Simulation summary

| formula | symmetry | system | method | result |
|---|---|---|---|---|
| trigonal CaCu2Te2 (calcium copper telluride) | #164 | - | PBEsol | lowest zone-centre optic mode frequency (negative when imaginary) 28.77 cm⁻¹ |
| tetragonal Ir-Ru compound IrRu8 | #139 | - | GFN1-xTB (tight binding) | lowest zone-centre optic mode frequency (negative when imaginary) 94.30 cm⁻¹ |
| monoclinic Zr2SOH2Br2 | #6 | - | rev-vdW-DF2 | lowest zone-centre optic mode frequency (negative when imaginary) 111.5 cm⁻¹; photon energy at which the absorption coefficient reaches 10 μm⁻¹ 2.635 eV; reflectivity R(λ = 589 nm) 25.34 %; refractive index n (λ = 589 nm) 3.027; 589 nm extinction coefficient 0.000; refractive index n (λ = 193 nm) 1.765 |
| orthorhombic La-Co-Ir compound LaCoIr | #74 | at p = 20 GPa | HSE06 | lowest zone-centre optic mode frequency (negative when imaginary) 68.84 cm⁻¹ |
| CdSnSeTe | - | 2D sheet | LDA | lowest zone-centre optic mode frequency (negative when imaginary) 15.71 cm⁻¹ |
| rhombohedral Sc-Co compound Sc4Co3 | #166 | - | PBEsol | lowest zone-centre optic mode frequency (negative when imaginary) 124.4 cm⁻¹ |
| C18H10Te4 | P-1 | - | SevenNet-0+D3(BJ) (machine-learned potential) | lowest zone-centre optic mode frequency (negative when imaginary) 31.45 cm⁻¹ |
| tetragonal Sc5Sb4Se | #87 | - | PET-OMat-S (machine-learned potential) | lowest zone-centre optic mode frequency (negative when imaginary) 63.62 cm⁻¹ |